* Mg3Pd2AuGa3 [P-62m], neutral Ga vacancy, 27-atom cell, from the pure elements: DFT-HSE06 (remark: doubtful: it includes the strain energy of another functional's geometry) defect formation energy 1.12 eV
* YTi2Al4 [I4/mmm], neutral Ti vacancy, 28-atom cell, from the pure elements: PET-OMAD-S (machine-learned potential) defect formation energy 2.15 eV
* La8As5P [I-4], neutral V_La (3-fold site), supercell size: 28 atoms, reference: pure elements: PET-OMAD-S (machine-learned potential) defect formation energy 1.87 eV
* Sc2Ag3 [I4/mmm], neutral Sc_Ag (next to 6 Ag and 8 Sc), in the scandium-rich limit, using a cell of 25 atoms: DFT (LDA) (remark: doubtful: it includes the strain energy of another functional's geometry) defect formation energy 0.36 eV
* IrIn5 [I4/mcm], neutral B interstitial, 24-atom cell, Ir-rich: DFT-PBEsol (remark: doubtful) defect formation energy 1.84 eV
* Pt2BiSb [P-6m2], neutral Bi_Sb, supercell size: 32 atoms, reference: pure elements: MACE-MPA-0 (machine-learned potential) defect formation energy 0.18 eV
* Co4PtNi4 [I4/mmm], neutral Ni vacancy, 27-atom cell, from the pure elements: DFT-r2SCAN defect formation energy 1.62 eV
* Zr10CrSb4As [C2], neutral As_Sb, supercell size: 32 atoms, reference: pure elements: r²SCAN+SOC (remark: doubtful: it includes the strain energy of another functional's geometry) defect formation energy -0.46 eV
* SnGe3 [R3m], neutral V_Sn (site 2 of 2), in the germanium-rich limit, using a cell of 32 atoms: DFT-r2SCAN defect formation energy 2.75 eV
* Ag2MnSbSe4 [Pmn21], neutral V_Ag, supercell size: 32 atoms, reference: pure elements: DFT-PBEsol defect formation energy 0.41 eV
* Ga3Al5P4As4 [R3m], neutral Al_Ga (next to 1 As and 3 P), supercell size: 48 atoms, reference: pure elements: LAK (remark: doubtful: it includes the strain energy of another functional's geometry) defect formation energy -0.32 eV
* La2Ir3PdSi4 [P-4m2], neutral V_La, supercell size: 30 atoms, reference: pure elements: DFT-PBEsol defect formation energy 4.67 eV
* HfZrPd4In2 [P-6m2], neutral Zr_i, supercell size: 32 atoms, reference: pure elements: DFT-PBEsol defect formation energy 0.63 eV
* Mg4Pt2Ag [R-3m], neutral H_i, supercell size: 28 atoms, reference: pure elements: TM (remark: doubtful: it includes the strain energy of another functional's geometry) defect formation energy -0.09 eV
* Ca2CuGa3Al4 [P-4m2], neutral Ca vacancy, 30-atom cell, from the pure elements: DFT-HSE06 (remark: doubtful: it includes the strain energy of another functional's geometry) defect formation energy 2.72 eV
* Pt2Ni2Cu2Al9 [P-3m1], neutral V_Al (next to 6 Al, 4 Cu and 1 Pt), supercell size: 45 atoms, reference: pure elements: DFT-PBEsol defect formation energy 1.65 eV
* MgCr3Fe2O8 [R3m], neutral V_Fe (6-fold site), supercell size: 28 atoms, reference: pure elements: DFT (LDA) (remark: doubtful: it includes the strain energy of another functional's geometry) defect formation energy 0.83 eV
* Y2Sc4InN7 [C2/m], neutral Y_Sc (site 2 of 2), supercell size: 42 atoms, reference: pure elements: TM (remark: doubtful: it includes the strain energy of another functional's geometry) defect formation energy 0.46 eV
* CsCO3 [R-3c], neutral V_Cs, supercell size: 40 atoms, reference: pure elements: DFT-r2SCAN (remark: doubtful: the cells may be in different spin or electronic states, so their differences needn't come from the stated change) defect formation energy 2.68 eV
* In8N5As3 [P3m1], neutral In vacancy (site 7 of 8), 48-atom cell, from the pure elements: PBEsol+D3(BJ) (remark: doubtful: it includes the strain energy of another functional's geometry) defect formation energy 3.79 eV
* W7Mo [R-3m], neutral N_i, in the tungsten-rich limit, using a cell of 32 atoms: DFT-HSE06 (remark: doubtful: it includes the strain energy of another functional's geometry) defect formation energy 1.46 eV
* Co2Hf3Si4 [C2/m], neutral Co-on-Si antisite (3-fold site), 27-atom cell, from the pure elements: OFR2 (remark: doubtful: it includes the strain energy of another functional's geometry) defect formation energy 0.27 eV
* ScIn7N8 [C2/m], neutral Sc_In (site 3 of 4), supercell size: 32 atoms, reference: pure elements: DFT-r2SCAN defect formation energy -4.22 eV
* Y2Hf2N3 [C2/m], neutral N vacancy (next to 3 Hf and 3 Y), 35-atom cell, from the pure elements: DFT-HSE06 (remark: doubtful: it includes the strain energy of another functional's geometry) defect formation energy 4.27 eV
* Ca4MgAg [P4/mmm], neutral Ca_i, supercell size: 24 atoms, reference: pure elements: DFT-r2SCAN defect formation energy 2.07 eV
* Mg3Y3PdCuAl [P3], neutral V_Mg, supercell size: 27 atoms, reference: pure elements: DFT-PBEsol defect formation energy 1.79 eV
* Nb2WAlC2 [P63mc], neutral V_C (next to 6 Nb), supercell size: 48 atoms, reference: pure elements: DFT-PBEsol (remark: doubtful) defect formation energy 1.47 eV
* BaCaZnS3 [Cmcm], neutral Ca vacancy, 36-atom cell, from the pure elements: DFT-PBEsol (remark: doubtful) defect formation energy 7.17 eV
* V6MoFe [Pm-3], neutral Mo vacancy, 32-atom cell, from the pure elements: SCAN+rVV10 (remark: doubtful: it includes the strain energy of another functional's geometry) defect formation energy 2.80 eV
* ordered ReO3-type FeZrF6, neutral V_Zr, supercell size: 32 atoms, reference: pure elements: r²SCAN+rVV10 (remark: doubtful: the run may have ended in a false, metastable or unconverged electronic or spin state) defect formation energy 10.41 eV
* Ca2VMnO7 [Cm], neutral v_O (site 3 of 5), supercell size: 33 atoms, reference: pure elements: DFT-HSE06 defect formation energy 0.89 eV
* ScVP2O8 [C2/m], neutral V interstitial, 36-atom cell, from the pure elements: DFT-PBEsol defect formation energy 1.59 eV